## anatase TiO2 supercell of 8 formula units with 1 Lu substituting for Ti and 1 F for O, lowest arrangement found, stress-free, space group Cmm2, the ideal anatase cell's axes a ≤ b
r2SCAN+rVV10 results
remark: not checked against measurements; includes local shifts around the defects
polar displacement parallel to a averaged over titanium sites: 0.000 angstrom
average Ti polar off-centering along b: 0.000 angstrom
average Ti polar off-centering along c: 0.047 angstrom

## (La + V)-doped rutile TiO2 (8-f.u. cell, Ti sites substituted with 1 La and 1 V), most stable configuration found, cell and ions fully relaxed, P1 symmetry, ideal rutile axes (a ≤ b)
DFT (LDA) results
remark: not checked against measurements; the rutile cell is partly reconstructed; undoped rutile TiO2 comes out much too soft; includes local shifts around the defects
polar displacement parallel to a averaged over titanium sites: 0.037 angstrom
average Ti polar off-centering along b: 0.026 angstrom
average Ti polar off-centering along c: 0.042 angstrom